DFT results

* baddeleyite-type HfO₂, Al_Hf-Hᵢ associate, spin state with total moment 1 μB for defect charge -1 and 0 μB for defect charge -2, metastable form of the defect at charge -2: HISS (remark: one charge is never the lowest (negative U); a lower electronic state was found; depends on the cell's size; such values missed their lab check) relaxation energy in charge state -1, from the equilibrium geometry of charge state -2 0.95 eV, Huang–Rhys factor in charge state -1, starting from the geometry of charge state -2 28, effective phonon energy at charge -1, -1/-2 configuration coordinate 27 meV, relaxation energy in charge state -2, from the equilibrium geometry of charge state -1 0.68 eV, Huang–Rhys factor in charge state -2, starting from the geometry of charge state -1 18, effective phonon energy at charge -2, -1/-2 configuration coordinate 27 meV
* α-quartz SiO₂ (No. 154), point defect C_O, spin state with total moment 1 μB for defect charge +1 and 2 μB for defect charge 0, metastable form of the defect at charge 0: HISS (remark: one charge is never the lowest (negative U); from an extrapolated curve; such values missed their lab check) relaxation energy in charge state 0, from the equilibrium geometry of charge state +1 3.28 eV